Simulation summary

With r²SCAN on r²SCAN+rVV10 geometries, we obtain for a surface Hf atom (bonded to 5 O, and to Cl of the adsorbate; 0.7 Å below the adsorbate-free surface's top heavy atom) beside the adsorbed product of the step SiCl3* → SiCl2* + Cl* (earlier: Si2Cl6 dissociates at its bond to SiCl3; SiCl3 = trichlorosilyl) on clean m-HfO₂(1̄11) (adsorbate coverage of 0.76 per nm²) (remark: the product may have lower forms) a Bader charge of Hf (ground state) of 2.59 e and a Bader charge of Hf (with the core hole, counting its charge) of 2.72 e.